bare Si(100), with buckled dimers (p(2×2)), C atom (bonded to 3 H and S) of intact adsorbed MeSH, coverage 0.85 per nm² / r2SCAN ΔSCF on r2SCAN+rVV10 geometries (remark: its lab check passed, but had no case like this; at best metastable, as a reacted form is lower; less sure, as electrons probably drifted into a level that the hole pulls down) / C 1s XPS binding energy referred to the vacuum level of the surface before adsorption and calibrated to a single measured peak 290.74 eV
Ru(0001) (clean surface), C atom (in C2H6Al; bonded to 3 H and Al, and to Ru of the surface) of the adsorbed product of the step AlMe3 → AlMe2* + Me*, areal coverage of 0.99 per square nanometer / r2SCAN ΔSCF on r2SCAN+rVV10 geometries (remark: its lab check passed, but had no case like this; the product may have lower forms) / C 1s binding energy (referenced to the Fermi level, calibrated to one measured line) 283.57 eV
(101) surface of α-cristobalite SiO2 with a single-silanol density of 4.9 nm⁻², C atom (in C16H36MgN4; bonded to 2 N and C; one of 2 alike) of reacted bis(N,N'-diisopropylacetamidinato)magnesium (turned into C16H36MgN4 (with H2 from the slab, on O)), areal coverage of 0.61 per square nanometer / PBEsol ΔSCF on r2SCAN+rVV10 geometries (remark: its lab check passed, but had no case like this; other products may be lower) / C 1s XPS binding energy referred to the vacuum level of the surface before adsorption and calibrated to a single measured peak 292.97 eV
0.5 ML O(3-fold hollow)/Mo(110)-(2×1), C atom (in C6H15O3Si; bonded to 3 H and C; one of 3 alike) of reacted Si(OEt)4 (split into C6H15O3Si (on Mo and O) and C2H5O (on Mo)), areal coverage of 0.89 per square nanometer / PBEsol ΔSCF on r2SCAN+rVV10 geometries (remark: its lab check passed, but had no case like this; other products may be lower; the hole is probably overscreened in this small cell; a charge-transfer final state, so the main line may lie higher) / C 1s binding energy (referenced to the Fermi level, calibrated to one measured line) 285.65 eV
fluorinated monoclinic HfO2(-111), with 18.3 F per nm², C atom (in CH3; bonded to 3 H, and to Hf of the surface) of reacted InMe3 (split into C2H6In (on F) and CH3 (on Hf)), coverage 0.76 per nm² / HSE06 ΔSCF on r2SCAN+rVV10 geometries (remark: its lab check passed, but had no case like this; the surface is metastable, as it has a lower form; other products may be lower) / C 1s XPS binding energy referred to the vacuum level of the surface before adsorption and calibrated to a single measured peak 290.23 eV
clean RuAl(110), C atom (in C4F3; bonded to 2 C, and to Ru of the surface) of reacted hexafluorobutadiene (split into 3 × F (on Al and Ru) and C4F3 (on Al and Ru)), areal coverage of 1.00 per square nanometer / PBEsol ΔSCF on r2SCAN+rVV10 geometries (remark: its lab check passed, but had no case like this; other products may be lower) / C 1s binding energy (referenced to the Fermi level, calibrated to one measured line) 284.44 eV
clean AlN(10-10), C atom (in C2H6N; bonded to 3 H and N; C-N 1.47 Å) of the adsorbed product of the step Hf(NMe2)4 → Hf(NMe2)3* + NMe2*, areal coverage of 1.08 per square nanometer / PBEsol ΔSCF on r2SCAN+rVV10 geometries (remark: its lab check passed, but had no case like this; the product may have lower forms) / C 1s XPS binding energy referred to the vacuum level of the surface before adsorption and calibrated to a single measured peak 289.97 eV
a-Al2O3 functionalized with OH at 7.2 groups/nm², C atom (bonded to 3 H and N; one of 4 alike) of intact adsorbed SiMe2(NMe2)2, areal coverage of 0.90 per square nanometer / HSE06 ΔSCF on r2SCAN+rVV10 geometries (remark: its lab check passed, but had no case like this; one small patch, and a learned potential made the glass; the surface is metastable, as it has a lower form) / C 1s XPS binding energy referred to the vacuum level of the surface before adsorption and calibrated to a single measured peak 291.29 eV
a-InGaZnO4 functionalized with OH at 6.9 groups/nm², C atom (bonded to 3 H and C; one of 3 alike) of intact adsorbed GaEt3, areal coverage of 0.86 per square nanometer / PBEsol ΔSCF on r2SCAN+rVV10 geometries (remark: its lab check passed, but had no case like this; one small patch, and a learned potential made the glass; the surface is metastable, as it has a lower form) / C 1s XPS binding energy referred to the vacuum level of the surface before adsorption and calibrated to a single measured peak 289.16 eV
clean GaAs(110), C atom (in CH3; bonded to 3 H, and to Ga of the surface) of reacted GaMe3 (split into C2H6Ga (on As) and CH3 (on Ga)), areal coverage of 0.74 per square nanometer / HSE06 ΔSCF on r2SCAN+rVV10 geometries (remark: its lab check passed, but had no case like this; other products may be lower) / C 1s XPS binding energy referred to the vacuum level of the surface before adsorption and calibrated to a single measured peak 288.01 eV